We ran PET-OMAD-S+D3(BJ) (machine-learned potential) on LiScC (F-43m) and found that its formation energy is -0.33 eV per atom.